Calculated properties

crystal & space group & system & functional & remark & surface energy [J/m²] & experiment \\
\hline
tetragonal tantalum arsenide (TaAs) & I4$_1$md, No. 109 & (100) face, 3.5 Å film & PET-OMat-S (machine-learned potential) & - & 1.66 & - \\
monoclinic AgCu$_6$ & C2/m, No. 12 & (001) face, 11.5 Å film & DFT-PBEsol & - & 1.98 & - \\
trigonal Pb$_2$SnSe$_3$ & P$\bar{3}$m1, No. 164 & (11$\bar{2}$0) face, 8.5 Å film & PET-MAD-S 1.6 (machine-learned potential) & - & 0.25 & - \\
hexagonal close-packed lead & - & (10$\bar{1}$0) face, 14.9 Å film & MACE-MPA-0 (machine-learned potential) & - & 0.27 & Pb (fcc, Fm-3m): mean surface energy = 0.61 J/m² (value for 0 K) \\
Ti2Ag & I4/mmm & (001) surface, 17.9 Å film & DFT (LDA) & - & 3.05 & - \\
trigonal InBNP & P3m1, No. 156 & (11$\bar{2}$0) face, 6.8 Å film & DFT-PBE & - & 0.59 & - \\
rock-salt RbCl & Fm-3m & (001) surface, 6.7 Å film & MACE-MPA-0 (machine-learned potential) & - & 0.13 & - \\
GeTe & Pnma & (001) surface, 6.4 Å film & PET-OMat-S (machine-learned potential) & - & 0.33 & - \\
monoclinic NiAl$_5$ & C2/m, No. 12 & (100) face, 13.3 Å film & MEAM (force field) & - & 0.60 & - \\
tetragonal CoNiSi$_4$ & P4/nmm, No. 129 & (100) face, 3.8 Å film & DFT-PBE & doubtful: it includes the strain energy of another functional's geometry & 1.43 & - \\
ZrMoN2 & P-6m2 & (11-20) surface, 5.9 Å film & PET-OMAD-S (machine-learned potential) & - & 2.30 & - \\
tetragonal Si$_3$C$_2$Ge & I$\bar{4}$m2, No. 119 & (100) face, 4.9 Å film & PET-OMat-S (machine-learned potential) & - & 1.40 & - \\
tetragonal Co$_2$NiSi$_6$ & I4/mmm, No. 139 & (100) face, 7.5 Å film & DFT-PBEsol & - & 1.87 & - \\
Fe2S3 & R-3c & (0001) surface, 9.3 Å film & DFT-PBE & doubtful & 1.14 & - \\
low cristobalite (silica) & - & (100) face, 7.4 Å film & DFT (LDA) & - & 0.60 & SiO2 (amorphous): mean surface energy = 0.259 J/m² (296 K, surface in air, HF solution calorimetry) \\
cubic VRuSi & F$\bar{4}$3m, No. 216 & (110) face, 6.0 Å film & DFT-PBE & doubtful: it includes the strain energy of another functional's geometry & 2.04 & - \\
AgInBi & Imm2 & (100) surface, 4.8 Å film & DFT-PBEsol & - & 0.53 & - \\
HfZr & P-6m2 & (11-20) surface, 7.9 Å film & DFT-PBEsol & - & 1.93 & - \\
eta-AuSn$_4$ & Ccce, No. 68 & (001) face, 10.0 Å film & SevenNet-0 (machine-learned potential) & - & 0.23 & - \\
hexagonal Zn$_2$SSe & P6$_3$mc, No. 186 & (10$\bar{1}$0) face, 10.1 Å film & PET-OMat-S (machine-learned potential) & - & 0.40 & - \\
hexagonal CrNi$_3$ & P$\bar{6}$m2, No. 187 & (11$\bar{2}$0) face, 6.2 Å film & DFT-PBEsol & doubtful & 2.89 & - \\
rhombohedral GaAl$_4$As$_4$Sb & R3m, No. 160 & (11$\bar{2}$0) face, 4.1 Å film & DFT-PBEsol & - & 0.60 & - \\
trigonal Cd$_3$ZnSe$_2$Te$_2$ & P3m1, No. 156 & (11$\bar{2}$0) face, 11.1 Å film & DFT-r2SCAN & doubtful: it includes the strain energy of another functional's geometry & 0.17 & - \\
AuAg & R-3m & (11-20) surface, 8.6 Å film & PET-MAD-S 1.6 (machine-learned potential) & - & 1.10 & - \\
fcc silver & - & (110) face, 8.5 Å film & revPBE+D3(BJ) & doubtful: it includes the strain energy of another functional's geometry & 1.96 & Ag (Fm-3m): mean surface energy = 1.14 J/m² (crystal-vapour) \\
Ni2Cu3 & C2/m & (100) surface, 3.6 Å film & r²SCAN+rVV10 & doubtful: it includes the strain energy of another functional's geometry & 2.30 & - \\
tetragonal VTaC$_2$ & P4/mmm, No. 123 & (110) face, 8.6 Å film & r²SCAN+SOC & - & 1.48 & - \\
B33 ZrNi & - & (010) face, 10.0 Å film & EAM (force field) & - & 2.03 & - \\
tetragonal HfTi$_2$N$_3$ & I4/mmm, No. 139 & (110) face, 6.5 Å film & r²SCAN+rVV10 & doubtful: it includes the strain energy of another functional's geometry & 1.84 & - \\
SrLaCuO4 & I4mm & (100) surface, 5.7 Å film & DFT (LDA) & - & 1.42 & - \\
rutile germanium dioxide & - & (100) face, 20.1 Å film & SCAN & doubtful: it includes the strain energy of another functional's geometry & 1.27 & - \\
orthorhombic V$_2$RhCoGe$_2$ & Pmn2$_1$, No. 31 & (100) face, 7.4 Å film & vdW-DF-cx & doubtful: it includes the strain energy of another functional's geometry & 2.29 & - \\